Calculated properties

r2SCAN run on MgGa2SiO6 (space group R3) finished: computed E_gap = 4.53 eV
r²SCAN+D4 run on SO2 (space group Aea2), at 2 GPa finished: computed E_gap = 2.54 eV
r²SCAN+D3(BJ) run on InGa2TeSe2 (space group P3m1), +2.4% biaxial strain in the (0001) plane finished: computed E_gap = 0.16 eV
r2SCAN run on TaGaAl2 (space group I4/mmm) finished: computed E_gap = 0.00 eV
HSE06 run on KAgC2 (space group P4/mmm) finished: computed E_gap = 3.42 eV
HISS run on CdZn4S3Te2 (space group R3m), +1.5% biaxial strain in the (11-20) plane finished: computed E_gap = 1.48 eV
PBEsol+SOC run on Mo2WB2 (space group P4/mbm) finished: computed E_gap = 0.00 eV
HSE06+D3(BJ) run on ordered WS1.5Te0.5 (space group P1) finished: computed E_gap = 1.13 eV
PBE0 run on Sc2SiGeSe6 (space group R3) finished: computed E_gap = 2.65 eV
LDA run on LaIrNi (space group Imma) finished: computed E_gap = 0.00 eV
HSE06 run on HfCu2Al (space group P63/mmc) finished: computed E_gap = 0.00 eV
HISS run on ScAlNAs (space group R3m), on the lattice of GaAlNAs (remark: doubtful) finished: computed E_gap = 0.46 eV
vdW-DF3-opt1 run on GaPSSe3 (space group P1), +0.5% biaxial strain in the (001) plane finished: computed E_gap = 1.25 eV
HSE06 run on CdHgZn2Se4 (space group I-4) finished: computed E_gap = 1.36 eV
HISS run on Be5Ti (space group P6/mmm) finished: computed E_gap = 0.00 eV
HSE06 run on AlPd2 (space group I4/mmm), on the lattice of AlAu2 finished: computed E_gap = 0.00 eV
HSE06 run on Cd3SbBr3 (space group Pm) finished: computed E_gap = 1.30 eV
DD-RSH-CAM run on Rb2AcYS4 (space group P2/m) finished: computed E_gap = 4.29 eV
AM05 run on beta-LiAlO2 finished: computed E_gap = 4.84 eV
HISS run on Cu4Ni2Sn3Sb3 (space group R32), +3% biaxial strain in the (11-20) plane finished: computed E_gap = 0.00 eV
r2SCAN run on Cd2ZnS2Te (space group P3m1) (remark: doubtful: the gap is so narrow that the bands may be crossed or inverted) finished: computed E_gap = 0.10 eV
HSE06 run on YNi2Ge (space group P63/mmc) finished: computed E_gap = 0.00 eV
vdW-DF run on ScAl5N6 (space group P31m) finished: computed E_gap = 3.95 eV
PBE0 run on ordered Sn0.25Si0.25Ge0.5 (space group P-4m2) (remark: doubtful) finished: computed E_gap = 1.27 eV